| crystal | case | measured | theory | computed E<sub>gap</sub> [eV] |
|---|---|---|---|---|
| cubic perovskite strontium titanium trioxide | (110) plane strained biaxially by +1% | unstrained SrTiO3 (cubic perovskite, Pm-3m): band gap 3.2 eV | PBE0 | 3.90 |